Crystal & System & Method & new Si-F bond length in the product, shorter of two [Å] & Length of the new Si-F bond in the product, longer of two [Å] \\
\hline
H-Si(100) surface (2×1, 1 H on each dimer atom) & etch step (*Si)2(*SiH)SiH + F2(g) → (*Si)(*SiH)SiHF + *SiF (F2 breaking the Si-Si back bond; biaxially strained by -2%), periodic slab with a lateral area of 1.14 nm² & r2SCAN+rVV10 & 1.61 & 1.63 \\